Formula  Space group  System  Theory  Remark  Mean outward shift of the defect site's first shell of neighbours [Å]  Largest shift of a host atom [Å]
tetragonal LuSi₂TaO₈  I4̄  neutral missing Si atom (site 1 of 2), calculated in a cell of 24 atoms  PBE  -  0.146  0.173
cubic Fe  Fm3̄m  neutral single vacancy, calculated in a cell of 27 atoms  PBEsol  doubtful  0.014  0.018
monoclinic ordered MoS₀.₇₅Te₁.₂₅  Pm  neutral missing Te atom (site 1 of 5), calculated in a cell of 24 atoms  rev-vdW-DF2  -  -0.054  0.062
trigonal SnPtS₂Se₂  P3m1  neutral Pt on the S site (next to 3 Sn), calculated in a cell of 24 atoms  rev-vdW-DF2  -  -0.148  0.241
rhombohedral GaBP₂  R3m  neutral P on the B site, calculated in a cell of 28 atoms  r2SCAN  -  0.271  0.375
α-LiH₂N  -  neutral missing H atom (site 1 of 2), calculated in a cell of 32 atoms  PBEsol  -  0.009  0.494
rhombohedral GeSb₂Se₄  R3m  neutral missing Se atom (next to 6 Sb), calculated in a cell of 28 atoms  rev-vdW-DF2  -  -0.132  0.178
TlGaGe2Te2  R3m  neutral Ge-on-Tl antisite, 24-atom cell  PBE+D3(BJ)  -  -0.139  0.199